Within DFT-HSE06, the (Ti$_\text{Hf}$ + N$_\text{O}$) complex in monoclinic HfO$_2$ (P2$_1$/c) (remark: the host may rearrange around N_O–Ti_Hf(+5)) is found to have a metastable trap level E$_t$ − E$_v$ (5+/4+) of 0.95 eV and a metastable trap depth E$_c$ − E$_t$ (5+/4+) of 4.74 eV.

The (11$\bar{2}$0) face of CuPtRhMg$_3$Y$_3$ (P$\bar{6}$) (top layer a half layer of Mg, then 2 Y) was studied in DFT-r2SCAN, where its work function φ equals 2.96 eV.

Within DFT-r2SCAN, TiCuNaS$_3$ (Pnma) is found to have a Cu–S nearest-neighbor distance of 2.24 Å, a Ti–S nearest-neighbor distance of 2.38 Å and a Na–S nearest-neighbor distance of 2.85 Å.

Within DFT-r2SCAN, the (0001) face of GaPdHf (P$\bar{6}$2c) (top layer Pd, then 3 Ga) is found to have a work function φ of 4.43 eV.

Within DFT-r2SCAN, the (010) surface of BaZnO2 (Cmcm) (ending in O over Ba) is found to have a shift of the outer O atoms toward the vacuum, relative to the slab midplane of -0.20 Å.

The (001) surface of ZrFeP (Pnma) (ending in Fe over P) was studied in DFT-r2SCAN, where its shift of the outer Fe atoms toward the vacuum, relative to the slab midplane equals -0.11 Å.

Within DFT-r2SCAN, the (100) face of L21 InAu$_2$Th (top layer ThIn, then 2 Au) is found to have a work function φ of 3.29 eV.

Within DFT-r2SCAN, the (10$\bar{1}$) face of Pt$_3$NiSi$_4$ (P2$_1$/m) (top layer PtSi, then Ni) is found to have a surface energy γ of 1.63 J m⁻².